r²SCAN predicts that a neutral selenium antisite on the bismuth site in LaTl$_{2}$BiSe$_{4}$ (P2/m) (calculated in a cell of 32 atoms) has a mean outward relaxation of the nearest neighbours around the defect of -0.062 angstrom and a maximum host-atom displacement of 0.360 angstrom.

GGA-PBEsol gives Ga$_{2}$AlPAs$_{2}$ (Imm2) a heat of formation of -0.38 eV per atom.

GGA-PBEsol gives As substituting for S (site 1 of 2) in UScS3 (Cmcm) (16.7% As) a cell parameter a of 3.685 angstrom, a b lattice parameter of 12.10 angstrom, a lattice constant c of 8.946 angstrom, a mean dopant-site bond length (CN = 4) of 2.747 angstrom and a volumetric strain based on volume per atom of 1.623 %.

HSE06+D3 gives an atomically thin sheet of KPb$_{2}$C$_{2}$O$_{6}$F (P6$_{3}$/mmc) (2L) an electron affinity of 1.72 eV.